Calculated properties

TiVGe2Si2 in C2
functional: SevenNet-0 (machine-learned potential)
volume: 14.4 Å³ per atom

CdZnSe₂ in #160
functional: GGA-PBE
lattice constant a: 4.202 Å
lattice constant c: 20.77 Å

GeBi₂Sb₂Te₇ in #156, neutral V_Sb (site 1 of 2), relative to the pure elements, supercell of 36 atoms
functional: rVV10
formation energy: 2.02 eV

PtAu in #166
functional: r²SCAN
density of states within about 0.2 eV of the Fermi level: 0.537 states/eV per atom
mean Fermi velocity: 6.931 10⁵ m/s

BiScSb2Se2Te4, sheet
functional: DFT-LDA
remark: doubtful: it includes the strain energy of another functional's geometry
energy of mixing from BiSb3Se2Te4 and BiSc3Se2Te4 as such sheets: -3.364 meV/atom

chalcopyrite cadmium germanium arsenide(110) surface, d_slab = 8.4 Å
functional: HSE06+D3(BJ)
ionization energy: 5.35 eV

In2TeSe in R3m, sheet, 3 layers
functional: PBE+D3(BJ)
remark: doubtful
electron affinity: 4.76 eV

AuAgI2 in R3m, (11-20) surface, 4.6 Å film
functional: PBE0@PBE
calculated smallest direct gap: 3.257 eV

TiW₇ in #10
functional: GGA-PBE
density of states within about 0.4 eV of the Fermi level: 0.501 states/eV per atom

W₄Re(0001) surface in #166, d_slab = 4.5 Å
functional: DFT-LDA
density of states within about 0.2 eV of the Fermi level: 1.137 states/eV per atom

Co2Ni2Si7Ge in Fmm2, In substituting for Si (site 1 of 5), 1 in 14
functional: PET-OMAD-S (machine-learned potential)
substitution energy: 1.54 eV

Al₂B₂P₃N in #187
functional: r²SCAN
calculated band gap: 1.13 eV

ZrMoS₄ in #59
functional: PET-OMat-S (machine-learned potential)
remark: doubtful: it includes the strain energy of another functional's geometry
formation energy: -1.01 eV per atom

monoclinic AlNbO4 in C2/m, (100) surface, 17.4 Å film
functional: GGA-PBE
ionization energy: 7.73 eV

TaPbSe₂(11-20) surface in #187, d_slab = 8.5 Å
functional: AM05
remark: doubtful: it includes the strain energy of another functional's geometry
surface energy: 0.93 J/m²

Fe₆PtPd in #123
functional: r²SCAN
density of states within about 0.4 eV of the Fermi level: 0.875 states/eV per atom
spin polarisation near the Fermi level: -72.52 %
largest spin moment on one atom: 3.047 μB

zinc(II) oxide in #216
functional: GGA-PBE
lattice constant a: 4.619 Å
density: 5.486 g/cm³
mean distance to the nearest neighbour: 2.000 Å
shortest distance between two atoms: 2.000 Å
measured: a = 4.47 Å (zinc-blende); ZnO (hexagonal, P63mc): density = 5.66 g/cm³

Pb9Cd3SeS5Te6 in Cm
functional: r²SCAN
hole mass (harmonic mean over directions): 0.394 m_e
energy of mixing from Pb3CdSe2Te2 and Pb3CdS2Te2 in the R-3m structure: 0.957 meV/atom

KTaO3 in R-3
functional: PW91
hole mass (harmonic mean over directions): 2.292 m_e

YRe2GeC in Cmcm
functional: PET-MAD-S 1.6 (machine-learned potential)
bulk modulus: 190 GPa

PtPdSi₂ in #11
functional: SevenNet-l3i5 (machine-learned potential)
formation energy: -0.61 eV per atom

Mg₃MnTe₄ in #115, neutral V_Te (next to 4 Mg), 32-atom supercell
functional: DFT-LDA
calculated widest gap near the Fermi level: 1.057 eV
calculated gap between filled and empty levels: 1.057 eV

ScHO2 in Cmc21, sheet, 2 layers
functional: HSEsol
ionization energy: 6.44 eV

As₄S₂OSe₃, 2D sheet
functional: r²SCAN
remark: doubtful
ionization energy: 5.40 eV